First-principles data

Q: What does r²SCAN+rVV10 give for GeH4/GaN(10-10), clean surface (not dissociated, surface concentration 1.01E14 cm-2) (remark: at best metastable, as a reacted form is lower in r2SCAN+rVV10)?
A: The slab deformation energy is 0.04 eV, the adsorbate distortion energy is 0.06 eV, the interaction term of the adsorption energy, with adsorbate and surface in their deformed geometries is -0.61 eV, the dispersion component of the adsorption energy from the nonlocal correlation functional is -0.19 eV, the ΔZPE_ads is 0.03 eV and the highest harmonic wavenumber of the adsorbate is 2214 cm^-1.

Task: estimate the r²SCAN+rVV10 result for CO adsorbed on bare Ge(111), with adatoms and rest atoms (2×2) (not dissociated, surface concentration 0.60E14 cm-2) (remark: at best metastable, as a reacted form is lower in r2SCAN+rVV10).
Answer: slab deformation energy 0.00 eV, adsorbate distortion energy 0.00 eV, interaction term of the adsorption energy, with adsorbate and surface in their deformed geometries -0.18 eV, dispersion component of the adsorption energy from the nonlocal correlation functional -0.10 eV, ΔZPE_ads 0.02 eV and highest harmonic wavenumber of the adsorbate 2169 cm^-1

Task: estimate the r²SCAN+rVV10 result for ZnEt2 adsorbed on fluorinated α-Al2O3(1-102), with 8.2 terminal F and 8.2 bridging F per nm² (not dissociated, surface concentration 0.82E14 cm-2) (remark: the surface is metastable, as it has a lower form; at best metastable, as a reacted form is lower in r2SCAN+rVV10).
Answer: slab deformation energy 0.01 eV, adsorbate distortion energy 0.01 eV, interaction term of the adsorption energy, with adsorbate and surface in their deformed geometries -0.53 eV and dispersion component of the adsorption energy from the nonlocal correlation functional -0.36 eV

Q: What does r²SCAN+rVV10 give for O2 adsorbate on hydroxylated monoclinic ZrO2(-111) with surface densities of 2.3 nm⁻² terminal OH, 2.3 nm⁻² bridging OH and 2.3 nm⁻² H2O (not dissociated, surface concentration 0.75E14 cm-2)?
A: The slab deformation energy is 0.01 eV, the adsorbate distortion energy is 0.00 eV, the interaction term of the adsorption energy, with adsorbate and surface in their deformed geometries is -0.24 eV, the dispersion component of the adsorption energy from the nonlocal correlation functional is -0.12 eV, the ΔZPE_ads is 0.02 eV and the highest harmonic wavenumber of the adsorbate is 1612 cm^-1.

Q: What does r²SCAN+rVV10 give for CoCp2 adsorbed on bare InP(110) (coverage 0.68 per nm², intact)?
A: The slab deformation energy is 0.12 eV, the adsorbate distortion energy is 0.14 eV, the interaction term of the adsorption energy, with adsorbate and surface in their deformed geometries is -1.33 eV and the dispersion component of the adsorption energy from the nonlocal correlation functional is -0.42 eV.

Q: What does r²SCAN+rVV10 give for MoF6 on the bare In2O3(111) surface, bixbyite structure (not dissociated, surface concentration 0.56E14 cm-2) (remark: partly dissociated, with a bond stretched by over 18%; at best metastable, as a reacted form is lower in r2SCAN+rVV10; a bond of the surface opens)?
A: The slab deformation energy is 1.97 eV, the adsorbate distortion energy is 4.29 eV, the interaction term of the adsorption energy, with adsorbate and surface in their deformed geometries is -8.39 eV and the dispersion component of the adsorption energy from the nonlocal correlation functional is -0.40 eV.

Q: What does r²SCAN+rVV10 give for Si(OEt)4 adsorbed on chlorinated rutile TiO2(110), with 2.6 terminal Cl and 2.6 bridging Cl per nm² (not dissociated, surface concentration 0.87E14 cm-2)?
A: The slab deformation energy is 0.14 eV, the adsorbate distortion energy is 0.27 eV, the interaction term of the adsorption energy, with adsorbate and surface in their deformed geometries is -1.43 eV and the dispersion component of the adsorption energy from the nonlocal correlation functional is -0.82 eV.

Q: What does r²SCAN+rVV10 give for SiH2Cl2 adsorbed on β-Si3N4(0001) with 6.0 Cl and 6.0 NH per nm² (coverage 0.67 per nm², intact)?
A: The slab deformation energy is 0.00 eV, the adsorbate distortion energy is 0.00 eV, the interaction term of the adsorption energy, with adsorbate and surface in their deformed geometries is -0.24 eV, the dispersion component of the adsorption energy from the nonlocal correlation functional is -0.18 eV, the ΔZPE_ads is 0.01 eV and the highest harmonic wavenumber of the adsorbate is 2278 cm^-1.

Q: What does r²SCAN+rVV10 give for pyrrole adsorbed on Si(111), with one H on each top Si atom (not dissociated, surface concentration 0.87E14 cm-2)?
A: The slab deformation energy is 0.01 eV, the adsorbate distortion energy is 0.00 eV, the interaction term of the adsorption energy, with adsorbate and surface in their deformed geometries is -0.33 eV and the dispersion component of the adsorption energy from the nonlocal correlation functional is -0.21 eV.